compound & symmetry & system & method & remark & result \\
\hline
selenium–xenon neutral-atom pair in isolation & - & lowest-lying state found, central collision (b = 0), energy in the centre-of-mass frame & scalar-relativistic Hartree-Fock & not checked against measurements & distance of closest approach (at 1000 eV) 0.683 Å; distance of closest approach (at 3000 eV) 0.4788 Å \\
gas-phase dissociation GaH(NMe2)2⁻ → Ga(NMe2)2⁻ + H & - & - & ωB97M-V//ωB97X-D3(BJ) & not checked against measurements; the ion is at best metastable & dissociation energy at 0 K 1.78 eV \\
amorphous AlF3 & - & ligand transfer F* + Si(CH3)4 → CH3* + SiF(CH3)3, which hands CH3 to a top Al atom (originally bonded to 5 F), 1.39 nm² cell & r2SCAN+rVV10 & one site of one small amorphous model & length of the new C-Al bond in the product 1.92 Å \\
Si dangling bond (backed by two Si and one O) with B in place of the Si near the interface of HfO2 on Si(001) & - & 0.6 Å deep in Si, interface 2, bottom Si(001)/HfO2 interface & HSE06 & one site in one model; shallow levels aren't counted & stable charge across the gap of Si 0.00 e \\
HfZrO4 & Pc & Ti on Hf's site next to interstitial H, polar orthorhombic phase, Hf and Zr in alternate (001) planes, charge +1, C1 symmetry, local vibrational mode: the 2nd highest of 2, a bend or wag of H across its bond to O & PBEsol at r2SCAN's lattice & - & harmonic wavenumber 887 cm-1 \\
C & Fd-3m & Hf on C's site, neutral, 1e20 defects/cm³ & PBEsol (partly with r2SCAN force constants) + T-matrix and Boltzmann transport & the same calculation in r2SCAN missed its lab check; from a small supercell, whose images affect the defect strongly & mean phonon-defect scattering rate (4 THz) 500 ns⁻¹; mean phonon-defect scattering rate (6 THz) 670 ns⁻¹; mean phonon-defect scattering rate (8 THz) 82 ns⁻¹; mean phonon-defect scattering rate (12 THz) 76 ns⁻¹; mean phonon-defect scattering rate (16 THz) 160 ns⁻¹; mean phonon-defect scattering rate (24 THz) 150 ns⁻¹ \\
amorphous Ta2O5 with 4.7 OH per 100 Å² of surface & - & reaction O-H* + Ru(tmm)(CO)3 → O-Ru(CO)3(tmm·H)* (Ru(tmm)(CO)3 = tricarbonyl(trimethylenemethane)ruthenium) at a full inhibitor layer of trimethoxy(propyl)silane (bound by Si(nPr)(OMe)3 + H* → SiC5H13O2* + CH4O; 1.6 per nm²), less one molecule per cell,, lateral cell area: 1.27 nm² & r2SCAN+rVV10 & not checked against measurements; one patch of a glass that a learned potential made; the slab has a lower form & transition-state energy (relative to the separated reactants) 0.42 eV; activation barrier (from the adsorbed state) 1.13 eV; shift of the transition-state energy by the inhibitor (inhibited less uninhibited surface, each at its best site) 0.16 eV; reaction energy (from the separated reactants to the adsorbed products) -0.97 eV \\
gas-phase reaction BCl2(Me-amd) → BCl(Me-amd) + Cl & - & Me-amd: N,N'-dimethylacetamidinato & a collision-limit estimate on ωB97M(2)//PBE0-D3(BJ) & not checked against measurements & log10 of an upper bound on the high-pressure rate constant in s⁻¹ (200 °C) -31.0; log10 of an upper bound on the high-pressure rate constant in s⁻¹ (300 °C) -22.6; log10 of an upper bound on the high-pressure rate constant in s⁻¹ (400 °C) -16.6 \\
Ir & Fm-3m & in biaxial tension in (110), equal strains in the plane, free along its normal & r²SCAN & - & stiffness of the softest long-wavelength acoustic wave (at 4% biaxial strain) 141.4 GPa; stiffness of the softest long-wavelength acoustic wave (at 6% biaxial strain) 119.8 GPa \\
amorphous indium zinc oxide with an atomic In:Zn ratio of 1:1 & - & O atom (bonded to 3 In and 1 Zn; 2.60 Å from the defect) at an O vacancy holding one H (charge +1; as H on metal; the missing O was bonded to 4 In; nearest metals In at 2.1 Å, In at 2.2 Å, In at 2.2 Å, In at 2.4 Å and Zn at 3.5 Å) & r²SCAN & such values missed their lab check; a learned potential made the glass & quadrupole coupling C_Q of ¹⁷O 1.68 MHz; field-gradient asymmetry η 0.26 \\
fluorinated α-Al2O3(0001), θ(F) = 15.3 nm⁻² & - & reaction Al(C2H5)2* + F* + C2H6(g) → Al(C2H5)3* + HF(g) at a top Al atom (originally bonded to 3 O and 3 F), lateral cell area of 1.37 nm² & RPBE//r2SCAN+rVV10 & not checked against measurements & reaction energy of the ligand's uptake 1.83 eV \\
Mo on Se's site beside a vacancy of Se across the layer in free-standing monolayer 2H-MoSe2 & - & - & r2SCAN+rVV10 + spin-orbit coupling & such values missed their lab check & transition level above valence band (-1/-2) 2.16 eV; transition level below conduction band (-1/-2) -0.70 eV; transition level relative to the vacuum level (-1/-2) -3.32 eV \\
H2O impurity (one molecule, intact or as two OH) in amorphous 1:3:6 In-Ga-Zn oxide & - & at a site beside a void where it rests at charge 0 as two hydroxyls, with O bonded to Ga at 1.93 Å, Zn at 2.18 Å, In at 2.28 Å, and O bonded to Zn at 2.00 Å, Zn at 2.08 Å, Ga at 2.12 Å, Fermi level at the conduction band minimum, against water vapour & DD-PBE0 & a learned potential made the glass; not checked against measurements, and a related check on crystals missed; without dispersion; one site in one model & formation energy (charge 0) -0.82 eV \\
fluorine-on-oxygen substitutional defect in Ga2O3 (amorphous) & - & site: O, original coordination: 3 Ga (1.90, 1.90, 1.98 Å), Fermi level: CBM, reference states: ½F2 and ½O2 & HSE06 (relaxed in HSE06) & a learned potential made the glass; not checked against measurements; one site in one model & formation energy (charge +1) 0.35 eV; formation energy (charge -1) 0.23 eV \\
WSi2 & I4/mmm & boron trapped by the tungsten vacancy, B coordinated by 4 Si and 3 W, vacancy formation energy included, B from B2H6 releasing H2, removed W referenced to elemental W & RPBE on rescaled r2SCAN geometries & not checked against measurements; vacancy energies converge slowly with the cell's size in this crystal & solution energy (without zero-point energy) 4.89 eV; solution energy (with zero-point energy from r2SCAN) 4.58 eV \\
gas-phase reaction SnMe3(OiPr) → SnMe3(OH) + propene & - & - & transition-state theory on ωB97M(2)//PBE0-D3(BJ) & not checked against measurements & log10 of the high-pressure rate constant in s⁻¹ (200 °C) -14.8; log10 of the high-pressure rate constant in s⁻¹ (300 °C) -9.8; log10 of the high-pressure rate constant in s⁻¹ (400 °C) -6.3 \\
amorphous indium zinc oxide (In:Zn = 5:1 in atomic ratio) with interstitial hydrogen & - & simulation cell of 174 atoms, sample ID 4 & HISS + transition-state theory with r2SCAN prefactors & a learned potential made the glass; the activation energy is too high, to judge by measurements & activation energy of the defect's diffusivity (charge +1, 100 to 400 °C) 1.56 eV; log10 of the diffusivity's Arrhenius prefactor in cm²/s (charge +1, 100 to 400 °C) -0.7 \\
clean Pd(111) surface after uptake of 3.8 H atoms/nm² & - & lateral cell area of 0.79 nm² & rev-vdW-DF2//r2SCAN+rVV10 & its electronic state is in doubt; r2SCAN+rVV10 missed its lab check on level shifts; r2SCAN+rVV10's magnetism here may be an artefact & work function 5.56 eV; change in work function from the unmodified surface 0.06 eV \\
surface reaction NiI2_ads → NiI_ads + I_ads on single-crystal Ni(111) & - & - & RPBE//rev-vdW-DF2 & this method puts whole depositions too far uphill & reaction energy (each species adsorbed separately) 0.20 eV \\
single H trapped at an O vacancy in amorphous Ga–Zn–O with an Ga:Zn cation ratio of 1:2 & - & charge: -1, H–Zn bond: 1.53 Å, nearest O to H: 2.73 Å & r²SCAN & a learned potential made the glass; this method's wavenumbers just missed their lab check & highest harmonic wavenumber of H 1857 cm-1; Bader charge of H -0.36 e \\
Si & Fd-3m & tensile loading in the [210] direction, uniaxial stress state & r²SCAN & - & true tensile stress (at 1% tensile strain) 1.57 GPa; true tensile stress (at 2.5% tensile strain) 3.89 GPa; true tensile stress (at 5% tensile strain) 7.60 GPa; true tensile stress (at 7.5% tensile strain) 11.1 GPa; true tensile stress (at 10% tensile strain) 14.1 GPa; true tensile stress (at 12.5% tensile strain) 16.8 GPa \\
protonolysis reaction RhCl(CO)2 + (CH3)2NNH2 → Rh(CH3N(CH3)NH)(CO)2 + HCl in the gas phase & - & - & PBE0-D3(BJ)//ωB97X-D3(BJ) & the same calculation in ωB97M-V missed its lab check on transition metals' reaction enthalpies & reaction enthalpy at 298 K -15.2 kJ/mol \\
hydroxylated (110) face of rutile SnO2 with 4.7 terminal OH and 4.7 bridging OH per nm² & - & reaction O-Sn(NMe2)3* + H2O → O-Sn(NMe2)2(OH)* + HNMe2 (co-reactant's ligand exchange; following O-H* + Sn(NMe2)4 → O-Sn(NMe2)3* + HNMe2; the grafted Sn is bonded to one O and one OH of the surface), 1.29 nm² slab cell & transition-state theory on r2SCAN+rVV10 & this method missed its lab check on barriers; a barrierless path may exist; a lower path may exist; sensitive to the slab's thickness & log10 of the rate constant of crossing the barrier in s⁻¹ (from the adsorbed state, 300 °C) 6.2; log10 of the rate constant of crossing the barrier in s⁻¹ (from the adsorbed state, 400 °C) 7.2 \\
BN & F-43m & As_N at the (111) intrinsic stacking fault, net charge 0 e & HSE06 on r2SCAN geometries & not checked against measurements & segregation energy (on the site nearest the fault plane, negative if bound) -0.225 eV \\